r²SCAN predicts that N on Si's site next to interstitial C in diamond cubic Si (space group Fd-3m) (net spin 1 μB at charge 0 and 0 μB at charge -1) (remark: such energies were too low in their lab check) has a vertical optical ionization energy, electron to the conduction band, initial charge state -1 of 0.20 eV and a photon energy of vertical emission on hole capture at charge -1, if radiative of 0.57 eV.
HISS gives O_i in a-In-Ga-Zn-O (In:Ga:Zn = 5:1:3) (site hosting a peroxo group at defect charge 0, one O neighboring Zn at 2.03 Å and In at 2.18 and 2.65 Å, its partner In at 2.10 and 2.16 Å, Fermi level at the bottom of the conduction band, with respect to 1/2 O$_{2}$) (remark: a learned potential made the glass; not checked against measurements, and a related check on crystals missed; a single hole may be bound too weakly; one site in one model) a charged-state formation energy (q = -1) of 0.09 eV.
rev-vdW-DF2 gives a bilayer of GaSe-type GaInSe2 (Se-In-Ga-Se from the bottom) on ZrSe2 in AbC BaaB stacking (stacking listed bottom to top, anions in uppercase, layers strained to a common in-plane lattice constant) (remark: not checked against measurements; sensitive to the choice of valence shells) an energy relative to AbC AccA stacking of 17.21 meV per unit cell and a spacing of the atomic planes bounding the van der Waals gap of 3.121 Å.
rev-vdW-DF2 predicts that the band of the C-C stretch of CH bonded to two C and Ru (the lower in wavenumber of 2 such; one mode per cell) at the reacting site after the step RuCp2 → Ru(C5H5)* + C5H5* on bare Rh(111) (1.0 nm² cell) (remark: not checked against measurements; the product may have lower forms) has an infrared band strength per cell for out-of-plane polarisation of 4.9 km/mol.
TASK on r2SCAN geometries gives ZnO:Ti (P6₃mc) with [Ti] = 5.9×10²⁰ cm⁻³ (1.39% of Zn sites) (neutral dopants in a periodic supercell, undoped r2SCAN lattice parameters, without SOC) (remark: not checked against measurements) a dopant-induced energy shift of the lowest-lying state split from the valence-band edge of -0.310 eV, a weight of the lowest split VBM level in the spectral function of 16 %, a doping-induced shift of the second-lowest sublevel of the split valence band edge of 0.050 eV and a weight of the second-lowest split VBM level in the spectral function of 76 %.
optB88-vdW//rev-vdW-DF2 gives the Si$_{3}$H$_{8}$* → SiH$_{3}$SiH$_{2}$SiH$_{2}$* + H* step on Si-terminated Mo$_{3}$Si(110) at a CO precoverage of 3.0 nm⁻² (slab area 1.35 × 10⁻¹⁴ cm² per cell) (remark: not checked against measurements; it may split as it lands) a reaction energy relative to isolated adsorbed species, without coadsorbate interactions of 0.12 eV.
HISS gives interstitial Ni in monoclinic HfO2 (space group P21/c) (net spin 0 μB at charge 0 and 1 μB at charge -1) (remark: one charge is never the lowest (negative U); this method missed its lab check) a (0/-) acceptor level above the valence band of 6.13 eV and a (0/-) acceptor level below the conduction band of 0.44 eV.
r2SCAN+rVV10//rev-vdW-DF2 predicts that CCHCH$_{2}$CHCCHCHCO* → CHCHCCHCH$_{2}$CHC* + CO* on Pt(111) (remark: not checked against measurements) has a reaction energy relative to isolated adsorbed species, without coadsorbate interactions of -0.74 eV.
rev-vdW-DF2 predicts that the reaction Al(N(CH3)2)I2* → AlI2* + N(CH3)2* on Al/Cu-terminated η2-CuAl(001) (axes b < c < a) (remark: this method missed its lab check; the saddle has no imaginary mode on a rigid slab) has a barrier height from the adsorbed reactant to the transition state of 0.94 eV and an E$_{TS}$ − E(gas-phase reactant) of -1.87 eV.
rev-vdW-DF2 predicts that the reaction Ru(tmm)(CO)3(g) + Al(C2H5)3(g) → RuAl(s) + 5/2 CH3CCH(g) + 5/4 C2H4(g) + 3 CO(g) + 3 H2(g) (tmm: trimethylenemethane) (remark: this method missed its lab check, putting depositions too far uphill) has a ZPE-uncorrected reaction energy (electronic energies only) of 7.35 eV, a reaction free energy at 200 °C with each gas at 1 bar of 1.24 eV, a reaction free energy at 300 °C with each gas at 1 bar of 0.16 eV and a reaction free energy at 400 °C with each gas at 1 bar of -0.91 eV.
rev-vdW-DF2 predicts that the reaction SiHCl3* → SiCl3* + H* on Si-terminated tetragonal MoSi2(112) precovered with 14.5 F per nm² (1.24 nm² cell) (remark: the layer has a lower arrangement that the search missed; the surface itself rearranges; the layer rearranges into a higher form than its reference, and a lower one may exist; may include a further rebuilding of the surface) has a silicon-hydrogen distance in the activated complex (bond being broken) of 2.03 Å, an absolute value of the transition-state imaginary frequency, frozen slab of 701 cm^-1, a transition-state net Bader charge of the adsorbate of -0.19 e and a ZPE(TS) − ZPE(reactant state) of -0.08 eV.
LAK on r2SCAN geometries predicts that an O atom (bonded to 2 Ga and 1 Zn; 3.12 Å from the defect) at an O vacancy holding two H (charge 0; as two H on metals; the missing O was bonded to 1 In, 2 Ga and 1 Zn; nearest metals Ga at 2.0 Å, Ga at 2.2 Å, In at 2.3 Å, Zn at 2.8 Å and Ga at 3.4 Å) in a-InGaZnO (In:Ga:Zn = 2:3:1) (remark: such values missed their lab check; a learned potential made the glass) has a C_Q(¹⁷O) of 5.27 MHz.
r2SCAN+rVV10 predicts that a shorted capacitor of polar (Pca21) ZrO2 (001) between Ti-ended TiN(111) electrodes (8 cation planes thick, rock-salt TiN strained to fit the film, abrupt single-domain model, polarization counted from cubic fluorite, with 1/2 O removed and 1/2 F added for each outermost cation at its top interface, polarized away from the top interface, at the interface that the polarization points toward) (remark: not checked against measurements; the film reconstructed here) has an areal density of O(film)–Ti(electrode) contacts of 22.5 per nm², a min. contact length (film O to electrode Ti) of 2.01 Å, a ⟨d⟩ of O(film)–Ti(electrode) contacts of 2.15 Å, an areal density of Zr(film)–Ti(electrode) contacts of 23.8 per nm², a min. contact length (film Zr to electrode Ti) of 2.74 Å and a ⟨d⟩ of Zr(film)–Ti(electrode) contacts of 3.24 Å.
r2SCAN+rVV10 gives the reaction Ge-Ge + H2 → Ge-H + H-Ge of one molecule with one Ge-Ge bond in GeSe with an amorphous structure (at one 2.65 Å bond picked for a low transition state, with the attacked Ge bonded to 2 Se and 2 Ge, and the leaving Ge to 2 Se and 2 Ge at angles of 92°, 114° and 116° to the bond, at the transition state) (remark: a learned potential made the glass) a Bader charge on the attacked Ge atom of 0.51 e, a net Bader charge on the departing Ge of 0.68 e, a partial charge (Bader) on the attacking H of the molecule of 0.03 e and a Bader charge of the transferred hydrogen of -0.11 e.
LDA predicts that polar orthorhombic (Pca21) HfO2 with Gd on 6.25% of the cation sites and compensating vacancies on 1.56% of the O sites ((111) film at +1% biaxial strain, one quasi-random Hf30Gd2O63 cell, uniform polarization reversal with the polar and spacer layers swapping roles) (remark: not checked against measurements) has an energy difference between the reversed and initial states at fixed dopant positions of 17.5 meV per formula unit and a spontaneous polarisation along c, taken as half the switched charge of 48.8 μC cm⁻².
LAK on r2SCAN geometries predicts that a Zn atom (bonded to 4 O; to 5 O without the defect; 3.87 Å from the defect) at an O vacancy holding one H (charge -1; as H on metal; the missing O was bonded to 4 Zn; nearest metals Zn at 1.7 Å, Zn at 1.8 Å, Zn at 2.3 Å, Zn at 3.2 Å and Zn at 3.4 Å) in amorphous indium-zinc oxide (1:2 In:Zn) (remark: such values missed their lab check; a learned potential made the glass; it may ionize in a larger cell; metals trap two of the electrons, and in HSE06 such forms are almost never as stable as charge +1; includes a lasting rearrangement of the glass; the sign means little, as η is near 1) has an electric quadrupole interaction constant C_Q(⁶⁷Zn) of 10.7 MHz.